Calculated properties

Ba5PdAu (space group C2/c) by r²SCAN -> absolute value of eQV_zz/h at the gold nucleus 397 MHz, highest nuclear quadrupole resonance frequency of gold 200 MHz
Hf4IrPd (space group P4/mcc) by r²SCAN -> absolute value of eQV_zz/h at the iridium nucleus 363 MHz, highest nuclear quadrupole resonance frequency of iridium 181 MHz
Ta2Nb5Ir (space group I4/mmm) by r²SCAN -> absolute value of eQV_zz/h at the iridium nucleus 178 MHz, highest nuclear quadrupole resonance frequency of iridium 88.8 MHz
Sc2Ir3Si (space group R-3m) by r²SCAN -> absolute value of eQV_zz/h at the iridium nucleus 510 MHz, highest nuclear quadrupole resonance frequency of iridium 294 MHz
Ti6ZnSb (space group Pm-3) by r²SCAN -> absolute value of eQV_zz/h at the zinc nucleus 0.865 MHz, highest nuclear quadrupole resonance frequency of zinc 0.257 MHz, electric field gradient (EFG) V_zz at antimony nuclei -0.53 ×10²¹ V/m², η_Q(Sb) 0.80, absolute value of eQV_zz/h at the antimony nucleus 6.92 MHz, highest nuclear quadrupole resonance frequency of antimony 1.89 MHz
CoAlF5 (space group Immm) by r2SCAN+U -> absolute value of eQV_zz/h at the aluminum nucleus 2.06 MHz, highest nuclear quadrupole resonance frequency of aluminum 0.618 MHz
Zr6IrAu (space group I4/mmm) by r²SCAN -> absolute value of eQV_zz/h at the gold nucleus 280 MHz, highest nuclear quadrupole resonance frequency of gold 140 MHz
Rb2HgBr3Cl (space group Immm) by r2SCAN+rVV10 -> absolute value of eQV_zz/h at the mercury nucleus 69.6 MHz, highest nuclear quadrupole resonance frequency of mercury 35.0 MHz
La2Ir3AuAs4 (space group P-4m2) by r²SCAN -> absolute value of eQV_zz/h at the gold nucleus 38.9 MHz, highest nuclear quadrupole resonance frequency of gold 19.5 MHz
La2Co3IrAs4 (space group P-4m2) by r²SCAN -> absolute value of eQV_zz/h at the iridium nucleus 81.0 MHz, highest nuclear quadrupole resonance frequency of iridium 40.5 MHz
La2IrS (space group R-3m) by r2SCAN+rVV10 -> absolute value of eQV_zz/h at the iridium nucleus 232 MHz, highest nuclear quadrupole resonance frequency of iridium 116 MHz
RbHg2PaBr6 (space group P21/c) by r2SCAN+rVV10 -> absolute value of eQV_zz/h at the mercury nucleus 23.0 MHz, highest nuclear quadrupole resonance frequency of mercury 12.4 MHz
Mo2Ni6Ir (space group Fmmm) by r²SCAN -> absolute value of eQV_zz/h at the iridium nucleus 33.9 MHz, highest nuclear quadrupole resonance frequency of iridium 17.1 MHz
Zr3Ir2In3 (space group P-62m) by r²SCAN -> absolute value of eQV_zz/h at the iridium nucleus 518 MHz, highest nuclear quadrupole resonance frequency of iridium 259 MHz
K3BiOs2O9 (space group P-3m1) by r²SCAN -> absolute value of eQV_zz/h at the osmium nucleus 73.1 MHz, highest nuclear quadrupole resonance frequency of osmium 36.5 MHz
Rb2HgCdCl6 (space group I4/m) by r2SCAN+rVV10 -> absolute value of eQV_zz/h at the mercury nucleus 113 MHz, highest nuclear quadrupole resonance frequency of mercury 56.3 MHz
NiIrGe2 (space group Pmn21) by r²SCAN -> absolute value of eQV_zz/h at the iridium nucleus 285 MHz, highest nuclear quadrupole resonance frequency of iridium 143 MHz
Hf4NiAuP2 (space group Pm) by r²SCAN -> absolute value of eQV_zz/h at the gold nucleus 372 MHz, highest nuclear quadrupole resonance frequency of gold 213 MHz
CoAlOsO6 (space group P-31c) by r2SCAN+U -> absolute value of eQV_zz/h at the aluminum nucleus 0.416 MHz, highest nuclear quadrupole resonance frequency of aluminum 0.125 MHz, electric field gradient (EFG) V_zz at osmium nuclei 13.5 ×10²¹ V/m², η_Q(Os) 0.00, absolute value of eQV_zz/h at the osmium nucleus 280 MHz, highest nuclear quadrupole resonance frequency of osmium 140 MHz
Zr2IrSi2 (space group P4/mbm) by r²SCAN -> absolute value of eQV_zz/h at the iridium nucleus 179 MHz, highest nuclear quadrupole resonance frequency of iridium 89.4 MHz, electric field gradient (EFG) V_zz at silicon nuclei 2.05 ×10²¹ V/m²
Ca2Ag3AuGa4 (space group P-4m2) by r²SCAN -> absolute value of eQV_zz/h at the gold nucleus 25.8 MHz, highest nuclear quadrupole resonance frequency of gold 12.9 MHz
SrAu2O4 (space group I41/a) by r²SCAN -> absolute value of eQV_zz/h at the gold nucleus 150 MHz, highest nuclear quadrupole resonance frequency of gold 79.7 MHz
Ca2IrAu (space group P4/mmm) by r²SCAN -> absolute value of eQV_zz/h at the iridium nucleus 268 MHz, highest nuclear quadrupole resonance frequency of iridium 134 MHz, electric field gradient (EFG) V_zz at gold nuclei -1.70 ×10²¹ V/m², η_Q(Au) 0.00, absolute value of eQV_zz/h at the gold nucleus 22.5 MHz, highest nuclear quadrupole resonance frequency of gold 11.2 MHz
Ba3ZnOs2O9 (space group P63/mmc) by r²SCAN -> absolute value of eQV_zz/h at the osmium nucleus 51.6 MHz, highest nuclear quadrupole resonance frequency of osmium 25.8 MHz
Hf6IrSn (space group R-3) by r²SCAN -> absolute value of eQV_zz/h at the iridium nucleus 231 MHz, highest nuclear quadrupole resonance frequency of iridium 116 MHz
Sr2Cu3AuGa4 (space group P-4m2) by r²SCAN -> absolute value of eQV_zz/h at the gold nucleus 62.0 MHz, highest nuclear quadrupole resonance frequency of gold 31.0 MHz
Ca4CuAuN2 (space group Amm2) by r²SCAN -> absolute value of eQV_zz/h at the gold nucleus 269 MHz, highest nuclear quadrupole resonance frequency of gold 139 MHz
ZrAuGe2 (space group P4/nmm) by r²SCAN -> absolute value of eQV_zz/h at the gold nucleus 84.1 MHz, highest nuclear quadrupole resonance frequency of gold 42.1 MHz
ZrIrB4 (space group Pbam) by r²SCAN -> absolute value of eQV_zz/h at the iridium nucleus 41.0 MHz, highest nuclear quadrupole resonance frequency of iridium 21.2 MHz
VRuRhIr (space group Pmmm) by r²SCAN -> absolute value of eQV_zz/h at the iridium nucleus 65.4 MHz, highest nuclear quadrupole resonance frequency of iridium 32.8 MHz
CuAu4Al3 (space group I4/mmm) by r²SCAN -> absolute value of eQV_zz/h at the gold nucleus 77.5 MHz, highest nuclear quadrupole resonance frequency of gold 43.5 MHz
RbK4AuP2 (space group P63/mmc) by r2SCAN+rVV10 -> absolute value of eQV_zz/h at the gold nucleus 861 MHz, highest nuclear quadrupole resonance frequency of gold 430 MHz